{"compound": "reaction MoH2(EtCp)2* → MoH(EtCp)2* + H* on Mo(110)", "method": "harmonic transition-state theory on r²SCAN+rVV10//rev-vdW-DF2", "remark": "the same calculation in rev-vdW-DF2 missed its lab check on barriers; it probably has a faster way to split", "log10 of the rate constant of the forward reaction in s⁻¹ at 200 °C": 11.8, "log10 of the rate constant of the forward reaction in s⁻¹ at 300 °C": 12.1, "log10 of the rate constant of the forward reaction in s⁻¹ at 400 °C": 12.3, "log10 of the backward rate constant in site⁻¹ s⁻¹ at 300 °C and unit coverages": 9.5, "log10 of the reactive sticking probability at 300 °C": 0.0}
{"compound": "the reaction Ru(C2H5)Cp(CO)2* + O* → Ru(C2H5)(CO)2* + cyclo[CH(O)CHCHCHCH]* on Ru(10-15)", "method": "harmonic transition-state theory on rev-vdW-DF2", "remark": "this method missed its lab check on barriers; the saddle is only one stage's, and another may be higher; DFT didn't follow the whole path; the saddle is mainly another motion than the bond's breaking", "200 °C forward rate constant per site at unit coverages, log10(k/s⁻¹)": -6.7, "300 °C forward rate constant per site at unit coverages, log10(k/s⁻¹)": -3.3, "400 °C forward rate constant per site at unit coverages, log10(k/s⁻¹)": -0.9, "log10 of the backward rate constant in site⁻¹ s⁻¹ at 300 °C and unit coverages": -8.2}